First-principles data

crystal & space group & case & method & remark & surface energy γ [J m-2] \\
\hline
GaK (010) surface & Pnma & 8.9 Å film & DFT-r2SCAN & - & 0.48 \\
SnBa5S6 (010) surface & C2/m & 13.3 Å film & DFT (LDA) & doubtful: it includes the strain energy of another functional's geometry & 0.70 \\
Sc3MnC3 & Cmcm & (001) surface, 4.7 Å film & DFT-PBEsol & - & 1.52 \\
SnRa2 (311) surface & Fm-3m & 10.2 Å film & DFT-PBEsol & - & 0.53 \\
WLuBa2O6 (110) surface & Fm-3m & 5.9 Å film & N12 & doubtful: it includes the strain energy of another functional's geometry & 1.12 \\
SnGaPt4 (101) surface & P4/mmm & 13.7 Å film & MACE-MPA-0 (machine-learned potential) & - & 1.18 \\
Cd3STe2 (100) surface & Imm2 & 11.1 Å film & SCAN & doubtful: it includes the strain energy of another functional's geometry & 0.30 \\
Cu4Ni3 (100) surface & C2/m & 10.8 Å film & PET-OMat-S (machine-learned potential) & - & 2.08 \\
Sn2Mg2GeO8 (100) surface & C2/m & 5.0 Å film & MACE-MPA-0 (machine-learned potential) & - & 0.56 \\
Y6Sb5Se (010) surface & C2/m & 12.8 Å film & MACE-MPA-0 (machine-learned potential) & - & 1.04 \\
NiRb2As2 (100) surface & Cmcm & 10.2 Å film & DFT-PBEsol & - & 0.32 \\
InNiBi & F-43m & (110) surface, 4.5 Å film & MACE-MPA-0 (machine-learned potential) & - & 0.53 \\
PtY5S4 (100) surface & I4/mmm & 5.9 Å film & r2SCAN+SOC & doubtful: it includes the strain energy of another functional's geometry & 1.22 \\
PtCo2W (100) surface & I-4m2 & 7.3 Å film & EAM (force field) & - & 2.33 \\
Sn2AgPdLa (100) surface & P4/nmm & 6.8 Å film & r2SCAN+SOC & doubtful: it includes the strain energy of another functional's geometry & 1.05 \\
Y5SbBi4 (100) surface & I4/m & 9.8 Å film & MACE-MPA-0 (machine-learned potential) & - & 0.71 \\